According to rev-vdW-DF2, the band of the umbrella of GeH3 bonded to Si (one mode per cell) at the reacting site after the step GeH4(g) → GeH3* + H* (at two bonded surface atoms (bare Si and bare Si)) on otherwise H-covered Si(110) (1.3 nm² cell) (remark: the product may have lower forms) has a harmonic vibrational frequency of 757 cm-1.

At the DFT (PBEsol) level, the band of the twist of NH2 bonded to two Si (mixed with the Mo-N stretch of N bonded to Mo and Si; one mode per cell) at the reacting site before the step N-MoF5* + N2H4 → N-MoF4(NHNH2)* + HF (earlier: MoF6 binds at N-H and loses F as HF; one surface proton had also moved) on β-Si₃N₄(0001) with surface densities of 6.0 nm⁻² for NH₂ and 6.0 nm⁻² for NH (computational cell 1.5 nm² in area) (remark: such values missed their lab check in r2SCAN+rVV10) shows a harmonic vibrational frequency of 1130 cm-1.

At the r²SCAN+rVV10 level, the band of the bend of OH bonded to Si (mixed with the torsion of OH bonded to Si; the 3rd highest in wavenumber of 3 such; one mode per cell) at the reacting site after the step O-H* + SiMe2(NMe2)2 → O-SiMe(NMe2)2* + CH4 on OH-terminated amorphous SiO₂ (4.1 OH nm⁻²) (computational cell 1.5 nm² in area) (remark: such values missed their lab check in r2SCAN+rVV10; one small patch, and a learned potential made the glass; the product may have lower forms) shows a harmonic vibrational frequency of 951 cm-1.

According to DFT (r2SCAN), Ti on Hf's site next to interstitial N in monoclinic HfO2 in P21/c (charge -1, at a 3-fold site of O, C1 symmetry, local vibrational mode: the only one, mainly a stretch of O-N) (remark: its lab check passed, but had no case like this; the structure may be metastable in r2SCAN) has a harmonic frequency of 942 cm-1, a localised-mode wavenumber in the harmonic approximation for ¹⁵N rather than ¹⁴N on the defect's N site of 925 cm-1 and a harmonic wavenumber after ¹⁶O → ¹⁸O isotopic substitution of one oxygen atom 1.46 Å from the defect's nitrogen of 920 cm-1.

At the HSE06 at r²SCAN's lattice level, P incorporated on the Ga sublattice (P_Ga) in GaN (charge +2, C3v symmetry, local vibrational mode: the highest of 5, 2-fold degenerate) shows a harmonic frequency of 817 cm-1.

According to DFT (PBEsol), the band of the bend of OH bonded to two Al (the highest in wavenumber of 6 such; one mode per cell) on OH-terminated amorphous Al₂O₃ (7.2 OH nm⁻²) (computational cell 1.1 nm² in area) (remark: such values missed their lab check in r2SCAN+rVV10; one small patch, and a learned potential made the glass) has a harmonic vibrational frequency of 1076 cm-1.

At the r²SCAN+rVV10 level, the band of the Ge-H stretch of GeH bonded to three Ge (2 modes per cell) at the reacting site before the step Si2H6(g) → Si2H5* + H* (at two bonded surface atoms (bare Ge and bare Ge)) on otherwise H-terminated Ge(110) (computational cell 1.4 nm² in area) shows a harmonic vibrational frequency (intensity-weighted average) of 2033 cm-1, an anharmonic wavenumber estimated from a Morse potential of 1952 cm-1 and a harmonic band position after H → D exchange of 1447 cm-1.

At the PBEsol at r²SCAN's lattice level, the complex formed by Sc incorporated on the Si sublattice and an interstitial H atom (Sc_Si–Hᵢ) in 4H-CSi (4H polytype, charge -2, Cs symmetry, local vibrational mode: the highest of 3, mainly a stretch of Sc-H) shows a vibrational wavenumber in the harmonic approximation using a cell with 96 sites and a single k point of 1634 cm-1.